Simulation summary

With r²SCAN+D3(BJ), we obtain for GaSeBr in P2_1/m a reciprocal of the direction-averaged inverse hole effective mass of 0.819 mₑ.